With HSE, we obtain for an O atom (bonded to 2 Si at 1.61 Å with an angle of 144°; 4.6 Å from the defect's centre; 4.7 Å into the amorphous SiO2 from the interface) at an O vacancy (charge 0; 4.0 Å into the amorphous SiO2 from the interface) in a stack of SiO2/4H-SiC(11-20) (remark: one small model of the interface) a net charge on O from ground-state IAO population analysis of -0.93 e.
Calculations on an O atom (bonded to 2 Si at 1.61 Å with an angle of 145°; 3.5 Å from the defect's centre; 5.0 Å into the amorphous SiO2 from the interface) at an O vacancy (charge 0; 3.4 Å into the amorphous SiO2 from the interface) in a stack of SiO2/Si(110) interface with HSE (remark: one small model of the interface) yield a net charge on O from ground-state IAO population analysis of -0.93 e.
With HSE, we obtain for an O atom (bonded to 1 Si at 1.63 Å and 2 Hf at 2.02 to 2.35 Å; 3.3 Å from the defect's centre; at the interface) at an O vacancy (charge -1; spin moment 1 μB; 0.2 Å into the monoclinic HfO2 from the interface) in a stack of interface model of monoclinic HfO2(001) on a-SiO2 (remark: one small model of the interface) a net charge on O from ground-state IAO population analysis of -0.85 e.
With HSE, we obtain for an O atom (bonded to 1 Si at 1.58 Å and 1 In at 1.98 Å with an angle of 141°; 0.2 Å into the amorphous InGaZnO4 from the interface) in a stack of bilayer model 2 of a-SiO2 on top of a-InGaZnO4 (remark: one small model of the interface) a net charge on O from ground-state IAO population analysis of -0.91 e.
With HSE, we obtain for an O atom (bonded to 5 Y at 2.17 to 2.79 Å; 5.0 Å into the amorphous Y2O3 from the interface) in a stack of amorphous Y2O3 on amorphous SiO2 (remark: one small model of the interface) a net charge on O from ground-state IAO population analysis of -0.80 e.
Calculations on an O atom (bonded to 1 Si at 1.64 Å and 2 Hf at 2.14 to 2.16 Å; 0.4 Å into the amorphous SiO2 from the SiO2/HfO2 interface nearest the channel's upper face) in a stack of La-doped HfO2/SiO2 on Si(001) with HSE (remark: one small model of the interface) yield a net charge on O from ground-state IAO population analysis of -0.85 e.
With HSE, we obtain for an O atom (bonded to 1 Ga at 1.81 Å, 1 Zn at 1.87 Å and 1 In at 2.15 Å; 4.9 Å from the defect's centre; 1.8 Å into the amorphous In3GaZn2O8 from the interface) at an O vacancy (charge 0; 0.1 Å into the amorphous In3GaZn2O8 from the interface) in a stack of amorphous Al2O3 on amorphous In3GaZn2O8 (remark: one small model of the interface; not converged with the cell's size) a net charge on O from ground-state IAO population analysis of -0.99 e.
Calculations on an O atom (bonded to 2 Zr at 2.04 to 2.16 Å and 1 Hf at 2.07 Å; 2.4 Å from the defect's centre; 2.9 Å into the orthorhombic Hf0.5Zr0.5O2 from the interface) at an O vacancy (charge 0; 1.8 Å into the orthorhombic Hf0.5Zr0.5O2 from the interface) in a stack of o-phase Hf0.5Zr0.5O2(100) on an amorphous SiO2 layer with HSE (remark: one small model of the interface; the alloy is an ordered stand-in) yield a net charge on O from ground-state IAO population analysis of -0.76 e.